{"compound": "CuFeF5", "space_group": "P-1", "method": "r2SCAN+U", "electron mass (at 10° from c) [m_e]": 4.7, "electron mass (at 19° from b) [m_e]": 9.4, "electron mass (at 20° from the normal to the bc plane) [m_e]": 32}
{"compound": "monoclinic PaTbSr₂P₄", "space_group": "No. 10", "method": "r2SCAN+rVV10", "electron mass (at 3° from [101]) [m_e]": 0.27, "electron mass (along b) [m_e]": 0.30, "electron mass (at 4° from [10−1]) [m_e]": 1.4}